First-principles data

reaction of adsorbed TiF4 with adsorbed AlCl3 to give adsorbed AlCl3F and adsorbed TiF3 on Al-terminated γ-TiAl(110) by harmonic transition-state theory on RPBE//rev-vdW-DF2 (remark: may include the slab's own magnetism) -> 300 °C reverse rate constant per site at unit coverages, log10(k/s⁻¹) 11.4
hexagonal InN (indium(III) nitride) [P63mc], Y on In's site at the I1 stacking fault on (0001), q = 0 by DFT-r2SCAN -> Bader charge on Y at the site closest to the fault plane 2.02 e, distance between yttrium and its closest atom, for Y on the site nearest the fault plane 2.235 angstrom, Bader charge of Y far from the fault 2.02 e, distance between Y and its closest neighboring atom, far from the fault 2.235 angstrom, relaxation volume at a bulk-like site far from the fault plane 4.9 Å³
α-cristobalite SiO2(101) slab bearing 4.9 NH2 per square nanometer of surface, band of the C-H stretch of CH2 bonded to C and N (the lower in wavenumber of 2 such; 5 modes per cell) at the reacting site after the step N-H* + Hf(NEtMe)4 → N-Hf(NEtMe)3* + HNEtMe, in-plane cell area of 1.6 nm² by DFT-PBEsol (remark: such values missed their lab check in r2SCAN+rVV10; one of several forms of this termination; the product may have lower forms) -> harmonic freq. (intensity-weighted avg.) 2844 1/cm
4H-silicon carbide, hydrogen diffusing interstitially, path: the lowest for long-range travel within one plane, charge -1 by DFT-PBEsol (remark: a rival form or path lies close; not checked against measurements) -> minimum eigenvalue of ΔPij = Pij(saddle) − ⟨Pij(ground state)⟩, averaged over orientations, P being the elastic dipole tensor (positive for expansion) 0.3 eV, intermediate principal value of the saddle-point elastic dipole tensor relative to the orientation-averaged ground state (positive = expansive) 4.0 eV, largest eigenvalue of ΔPij = Pij(saddle) − ⟨Pij(ground state)⟩ averaged over orientations (positive for lattice expansion) 4.6 eV